Simulation summary

[r2SCANh] SrMg7Zn4O12 [P3m1]: calculated band gap including spin-orbit coupling = 4.17 eV, theoretical density = 4.90 g/cm³, energy above the convex hull of competing phases = 138 meV/atom
[r2SCANh] Cu8AgAl27As18Se18 [No. 115]: calculated band gap including spin-orbit coupling = 1.99 eV, theoretical density = 4.25 g/cm³, energy above the convex hull of competing phases = 14 meV/atom
[HSE06 hybrid DFT] W3TeO12 [No. 1]: calculated band gap including spin-orbit coupling = 3.32 eV
[HSE06 hybrid DFT] Ag16Ga8B8TeSe31 [P1]: calculated band gap including spin-orbit coupling = 1.83 eV, theoretical density = 5.77 g/cm³, energy above the convex hull of competing phases = 31 meV/atom